compound	space group	theory	result
Rb2CeS3	C2/m, no. 12	r²SCAN+rVV10	density 3.76 g/cm^3; decomposition energy (negative if stable) -25 meV/atom; E_coh per atom 4.35 eV per atom
Zr8O15	Pmm2, no. 25	r²SCAN	density 5.99 g/cm^3